Calculated properties

c-BN, pair made of a substitutional O impurity at the N site and a vacancy on the N sublattice, net charge +1, electron spin 1/2, roughly Cs local symmetry / HSE (remark: this charge is never the stable one) / N↑ − N↓ summed over all B atoms: 0.82 electrons / N↑ − N↓ summed over all N atoms: 0.14 electrons / N↑ − N↓ summed over all O atoms: 0.03 electrons